Calculations on missing oxygen atom in a low-density amorphous InGaZnO4 network of 4.75 g/cm³ (sample mean) with HISS + transition-state theory with r2SCAN prefactors (remark: a learned potential made the glass; not checked against measurements) yield a log10 of the defect's diffusivity in cm²/s (charge +2, at 100 °C) of -25.0, a log10 of the defect's diffusivity in cm²/s (charge +2, at 200 °C) of -20.0, a log10 of the defect's diffusivity in cm²/s (charge +2, at 300 °C) of -16.8 and a log10 of the defect's diffusivity in cm²/s (charge +2, at 400 °C) of -14.5.
Calculations on H_i defect in amorphous Ga-Zn oxide, cation ratio Ga:Zn = 2:1 (sample mean) with r2SCAN + transition-state theory (remark: a learned potential made the glass; the activation energy is too high, to judge by measurements) yield a log10 of the defect's diffusivity in cm²/s (at 100 °C, Fermi level at the conduction band minimum, with trapping at charge -1) of -17.7, a log10 of the defect's diffusivity in cm²/s (at 200 °C, Fermi level at the conduction band minimum, with trapping at charge -1) of -14.3, a log10 of the defect's diffusivity in cm²/s (at 300 °C, Fermi level at the conduction band minimum, with trapping at charge -1) of -12.0 and a log10 of the defect's diffusivity in cm²/s (at 400 °C, Fermi level at the conduction band minimum, with trapping at charge -1) of -10.4.
With HISS + transition-state theory with r2SCAN prefactors, we obtain for amorphous indium gallium zinc oxide (In:Ga:Zn = 1:1:2 in atomic ratio) with interstitial hydrogen (S2 (162-atom structural model)) (remark: a learned potential made the glass; the activation energy is too high, to judge by measurements) a log10 of the defect's diffusivity in cm²/s (charge +1, at 100 °C) of -18.3, a log10 of the defect's diffusivity in cm²/s (charge +1, at 200 °C) of -14.9, a log10 of the defect's diffusivity in cm²/s (charge +1, at 300 °C) of -12.7 and a log10 of the defect's diffusivity in cm²/s (charge +1, at 400 °C) of -11.2.